When CdZnS2 in P-4m2 is calculated with WC, the energy relative to the P3m1 structure is -15.85 meV/atom.
We ran PET-OMat-S (machine-learned potential) on InAlN2 in I-42d and found that its energy relative to the P3m1 structure is -89.90 meV/atom.
When rhombohedral ordered Cd0.5Zn0.5Se in No. 160 is calculated with r²SCAN (remark: doubtful: it includes the strain energy of another functional's geometry), the energy relative to the P3m1 structure is -2.19 meV/atom.
When SnGe in F-43m is calculated with PBEsol, the energy relative to the P3m1 structure is -46.37 meV/atom.
When zinc-blende SiGe in F-43m is calculated with WC, the energy relative to the P3m1 structure is -4.50 meV/atom.
When hexagonal SiC (silicon carbide) in No. 194 is calculated with r²SCAN+D4 (remark: doubtful: it includes the strain energy of another functional's geometry), the energy relative to the P3m1 structure is 840.3 meV/atom.
When 15R-zinc sulfide is calculated with PBE, the energy relative to the P3m1 structure is 0.37 meV/atom.
We ran PBEsol on ZnSnAs2 in P-4m2 (remark: doubtful: it includes the strain energy of another functional's geometry) and found that its energy relative to the P3m1 structure is -44.17 meV/atom.
We ran LAK on tetragonal ordered InP0.5As0.5 in No. 115 and found that its energy relative to the P3m1 structure is -9.87 meV/atom.
We ran RPBE on CuPt-ordered InGaSb2 in R3m and found that its energy relative to the P3m1 structure is -11.86 meV/atom.
We ran PBE on hexagonal TaC (tantalum carbide) in No. 186 (starting from P63mc structure 1) (remark: doubtful: it includes the strain energy of another functional's geometry) and found that its energy relative to the P3m1 structure is -4.05 meV/atom.
When tetragonal ordered ZnS0.5Se0.5 in No. 115 is calculated with PBE, the energy relative to the P3m1 structure is -3.91 meV/atom.
When wurtzite germanium carbide (from an initial WZ structure) is calculated with r²SCAN, the energy relative to the P3m1 structure is 3.93 meV/atom.
We ran PBEsol on orthorhombic ordered In0.5Sc0.5N in No. 33 and found that its energy relative to the P3m1 structure is 0.05 meV/atom.
We ran optB86b-vdW on rhombohedral ReRu in No. 166 (remark: doubtful: it includes the strain energy of another functional's geometry) and found that its energy relative to the P3m1 structure is 113.4 meV/atom.
We ran LDA on orthorhombic CuGaO2 (copper gallium oxide) in No. 33 and found that its energy relative to the P3m1 structure is -133.6 meV/atom.